According to DFT (LDA), L10 CdPt has an electronic density of states near the Fermi level (within about 0.2 eV) of 0.261 states/eV per atom and a mean Fermi velocity ⟨v_F⟩ of 10.44 10⁵ m/s.